Simulation summary

Crystal; Space group; Theory; Remark; ω_max(Γ) [cm^-1]
LuCuTeSe; P3m1, no. 156; r2SCAN; without LO-TO splitting; 198